orthorhombic Ta2NbP3 (space group #38) by GGA-PBEsol → density of states within about 0.2 eV of the Fermi level 0.165 states/eV per atom
rhombohedral WSiC2 (space group #160), (11-20) slab, 4.6 Å film by rev-vdW-DF2 → density of states within about 0.2 eV of the Fermi level 0.431 states/eV per atom
monoclinic Fe3Ni2 (space group #12), (100) slab, 17.0 Å film by GGA-PBEsol → density of states within about 0.2 eV of the Fermi level 1.100 states/eV per atom, spin polarisation near the Fermi level -51.28 %, largest spin moment on one atom 2.630 μB
Heusler Ni2MnSn (space group #225), (110) slab, 6.3 Å film by GGA-PBE → density of states within about 0.2 eV of the Fermi level 0.589 states/eV per atom, spin polarisation near the Fermi level -11.11 %, largest spin moment on one atom 3.840 μB
ThCr2Si2-type BaRh2As2 by r2SCAN+rVV10 → density of states within about 0.2 eV of the Fermi level 0.665 states/eV per atom
orthorhombic Ru3Pt (space group #44) by r²SCAN → density of states within about 0.2 eV of the Fermi level 1.045 states/eV per atom, mean Fermi velocity 4.015 10⁵ m/s
cubic Ag (silver) (space group #225), (001) slab, 14.2 Å film by GGA-PBEsol → density of states within about 0.2 eV of the Fermi level 0.241 states/eV per atom
MnFe, (101) film, about 8 Å thick ({111} on the underlying cubic axes), with Pd for the outermost Mn by GGA-PBEsol (remark: doubtful: the cells may be in different spin or electronic states, so their differences needn't come from the stated change) → density of states within about 0.2 eV of the Fermi level 1.202 states/eV per atom